Ta at the fcc Rh Σ9 (114)[1-10] symmetric tilt GB, one solute per 1.23 nm² of GB, occupying the most loosely packed Rh site by r2SCAN (remark: this method missed its lab check) => impurity segregation energy with respect to the substitutional position in bulk Rh (negative = attractive) -0.41 eV
cobalt at the coincidence-lattice interface of rhodium (111) with the nitrogen-terminated (0001) face of WC-type TaN, areal solute density 1/1.00 nm⁻², commensurate 16:13 surface cells, θ = 13.9°, ε(TaN) = 1.5%, 1.5% by r2SCAN (remark: not checked against measurements; an idealized interface, with no sites tried inside the TaN) => E_seg at the most favorable segregation site, relative to a substitutional site in bulk Rh (negative if bound) -0.41 eV